Calculated properties

gaseous Hf(EtCp)(NMe2)3, name: tris(dimethylamido)(ethylcyclopentadienyl)hafnium / binary-encounter-Bethe (BEB) theory on G0W0 levels//ωB97X-D3(BJ) (remark: not checked against measurements) / rate coefficient for ionization by electron impact (Maxwell–Boltzmann distribution, k_BT_e = 2 eV) 2.4e-15 m³/s / rate coefficient for ionization by electron impact (Maxwell–Boltzmann distribution, k_BT_e = 3 eV) 1.5e-14 m³/s / rate coefficient for ionization by electron impact (Maxwell–Boltzmann distribution, k_BT_e = 5 eV) 7.9e-14 m³/s / rate coefficient for ionization by electron impact (Maxwell–Boltzmann distribution, k_BT_e = 10 eV) 3.7e-13 m³/s
α-quartz SiO2 [P3221], S on O's site next to interstitial O, in its lowest form at each charge / HSE06 (remark: not checked against measurements) / lowest principal value of the elastic dipole tensor for q = -2, EF = E_VBM (positive = expansive) 8.0 eV / P2 (principal elastic dipole components ordered P1 ≤ P2 ≤ P3, positive = expansive), q = -2, EF = E_VBM 10.4 eV / largest elastic dipole eigenvalue at charge -2, Fermi energy at the valence-band maximum (positive if the lattice expands) 17.3 eV